[PBEsol] Y4S3O4 (space group Amm2): bulk modulus = 103 GPa